Compound; Symmetry; Case; Functional; Result
Ni1 Pd1; R-3m; -; PW91; net magnetization 0.5 μ_B/atom
strontium cerium oxide; P3m1; ε_biax = +2.4% in the (0001) plane, all other strains zero; B3LYP; calculated band gap Eg 3.5 eV